Calculated properties

At the r²SCAN level, orthorhombic CrPd3Au2 in Cmmm shows a Fermi-level DOS including spin-orbit effects of 0.77 per eV per atom.